DFT (r2SCAN) run on •Si≡O3 center with H added close to the SiO2/4H-SiC{0001} interface, 4.6 Å into the amorphous SiO2 from interface 1, the Si face, (0001), of 4H-SiC against SiO2 (remark: one site in one model; shallow levels aren't counted; a lower structure may be missing) finished: stable charge across the gap of 4H-SiC = 0.00 e